DFT results

ZrRh2Si2 (#11) by r²SCAN → 46 component of the elastic stiffness tensor in Voigt notation -24.4 GPa
Ni7UO2(BO4)2(BO3)2 (#58) by r2SCAN+U → 11 component of the elastic stiffness tensor in Voigt notation 323 GPa, 12 component of the elastic stiffness tensor in Voigt notation 120 GPa, 13 component of the elastic stiffness tensor in Voigt notation 128 GPa, 22 component of the elastic stiffness tensor in Voigt notation 250 GPa, 23 component of the elastic stiffness tensor in Voigt notation 125 GPa, 33 component of the elastic stiffness tensor in Voigt notation 301 GPa
CaYMg6 (#38) by r²SCAN → 11 component of the elastic stiffness tensor in Voigt notation 82.4 GPa, 12 component of the elastic stiffness tensor in Voigt notation 20.1 GPa, 13 component of the elastic stiffness tensor in Voigt notation 13.7 GPa, 22 component of the elastic stiffness tensor in Voigt notation 42.4 GPa, 23 component of the elastic stiffness tensor in Voigt notation 44.3 GPa, 33 component of the elastic stiffness tensor in Voigt notation 52.5 GPa
YRh3 (P63/mmc) by r²SCAN → 11 component of the elastic stiffness tensor in Voigt notation 285 GPa, 12 component of the elastic stiffness tensor in Voigt notation 150 GPa, 13 component of the elastic stiffness tensor in Voigt notation 112 GPa, 33 component of the elastic stiffness tensor in Voigt notation 312 GPa, 44 component of the elastic stiffness tensor in Voigt notation 58.2 GPa
Cr2ZrS4 (#12) by r²SCAN → 46 component of the elastic stiffness tensor in Voigt notation -0.4 GPa
RhPSe (#31) by r²SCAN → 11 component of the elastic stiffness tensor in Voigt notation 245 GPa, 12 component of the elastic stiffness tensor in Voigt notation 135 GPa, 13 component of the elastic stiffness tensor in Voigt notation 67.9 GPa, 22 component of the elastic stiffness tensor in Voigt notation 237 GPa, 23 component of the elastic stiffness tensor in Voigt notation 76.5 GPa, 33 component of the elastic stiffness tensor in Voigt notation 349 GPa
Sr3BiO6 (#148) by r²SCAN → 15 component of the elastic stiffness tensor in Voigt notation -0.7 GPa
BaCu2F8 (#5) by r²SCAN → 46 component of the elastic stiffness tensor in Voigt notation -2.0 GPa
La2IrSn3 (#8) by r²SCAN → 11 component of the elastic stiffness tensor in Voigt notation 102 GPa, 12 component of the elastic stiffness tensor in Voigt notation 56.4 GPa, 13 component of the elastic stiffness tensor in Voigt notation 36.1 GPa, 22 component of the elastic stiffness tensor in Voigt notation 132 GPa, 23 component of the elastic stiffness tensor in Voigt notation 59.8 GPa, 33 component of the elastic stiffness tensor in Voigt notation 113 GPa
GeP2 (#55) by r2SCAN+rVV10 → 44 component of the elastic stiffness tensor in Voigt notation 10.8 GPa, 55 component of the elastic stiffness tensor in Voigt notation 40.8 GPa, 66 component of the elastic stiffness tensor in Voigt notation 15.8 GPa
BaP15 (#2) by r2SCAN+rVV10 → 45 component of the elastic stiffness tensor in Voigt notation -0.8 GPa, 46 component of the elastic stiffness tensor in Voigt notation -2.8 GPa, 56 component of the elastic stiffness tensor in Voigt notation -8.2 GPa
Y4Co3Cu (#25) by r²SCAN → 44 component of the elastic stiffness tensor in Voigt notation 28.7 GPa, 55 component of the elastic stiffness tensor in Voigt notation 27.8 GPa, 66 component of the elastic stiffness tensor in Voigt notation 30.4 GPa
Ti2MoC2 (#12) by r²SCAN → 46 component of the elastic stiffness tensor in Voigt notation -9.5 GPa
Sc5Ni2 (C2/c) by r²SCAN → 46 component of the elastic stiffness tensor in Voigt notation 0.4 GPa
Sm2ReO5 (#85) by r²SCAN → 11 component of the elastic stiffness tensor in Voigt notation 269 GPa, 12 component of the elastic stiffness tensor in Voigt notation 128 GPa, 13 component of the elastic stiffness tensor in Voigt notation 90.6 GPa, 33 component of the elastic stiffness tensor in Voigt notation 195 GPa, 44 component of the elastic stiffness tensor in Voigt notation 68.2 GPa, 66 component of the elastic stiffness tensor in Voigt notation 65.0 GPa
MgB2S4O16 (C2/c) by r²SCAN → 46 component of the elastic stiffness tensor in Voigt notation 4.2 GPa
Pd5Ag5Au2 (#12) by r²SCAN → 46 component of the elastic stiffness tensor in Voigt notation 0.4 GPa
Ti11O18 (#1) by r2SCAN+U → 44 component of the elastic stiffness tensor in Voigt notation 74.9 GPa, 55 component of the elastic stiffness tensor in Voigt notation 76.1 GPa, 66 component of the elastic stiffness tensor in Voigt notation 67.5 GPa, 14 component of the elastic stiffness tensor in Voigt notation -2.1 GPa, 15 component of the elastic stiffness tensor in Voigt notation -7.5 GPa, 16 component of the elastic stiffness tensor in Voigt notation 0.6 GPa
Ce2WC2 (#136) by r²SCAN → 11 component of the elastic stiffness tensor in Voigt notation 252 GPa, 12 component of the elastic stiffness tensor in Voigt notation 59.7 GPa, 13 component of the elastic stiffness tensor in Voigt notation 77.5 GPa, 33 component of the elastic stiffness tensor in Voigt notation 178 GPa, 44 component of the elastic stiffness tensor in Voigt notation 63.1 GPa, 66 component of the elastic stiffness tensor in Voigt notation 65.6 GPa
Ba3Rh4Cu2 (C2/m) by r²SCAN → 46 component of the elastic stiffness tensor in Voigt notation 7.3 GPa
HfTiTa2B4 (#25) by r²SCAN → 11 component of the elastic stiffness tensor in Voigt notation 511 GPa, 12 component of the elastic stiffness tensor in Voigt notation 143 GPa, 13 component of the elastic stiffness tensor in Voigt notation 142 GPa, 22 component of the elastic stiffness tensor in Voigt notation 469 GPa, 23 component of the elastic stiffness tensor in Voigt notation 130 GPa, 33 component of the elastic stiffness tensor in Voigt notation 433 GPa
Ca4Pt (#64) by r2SCAN+rVV10 → 44 component of the elastic stiffness tensor in Voigt notation 5.8 GPa, 55 component of the elastic stiffness tensor in Voigt notation 13.1 GPa, 66 component of the elastic stiffness tensor in Voigt notation 11.2 GPa
Nb2GaN (P63/mmc) by r²SCAN → 11 component of the elastic stiffness tensor in Voigt notation 327 GPa, 12 component of the elastic stiffness tensor in Voigt notation 163 GPa, 13 component of the elastic stiffness tensor in Voigt notation 142 GPa, 33 component of the elastic stiffness tensor in Voigt notation 367 GPa, 44 component of the elastic stiffness tensor in Voigt notation 148 GPa
SmPtF7 (#14) by r²SCAN → 11 component of the elastic stiffness tensor in Voigt notation 99.8 GPa, 12 component of the elastic stiffness tensor in Voigt notation 29.2 GPa, 13 component of the elastic stiffness tensor in Voigt notation 47.0 GPa, 22 component of the elastic stiffness tensor in Voigt notation 60.3 GPa, 23 component of the elastic stiffness tensor in Voigt notation 42.4 GPa, 33 component of the elastic stiffness tensor in Voigt notation 93.8 GPa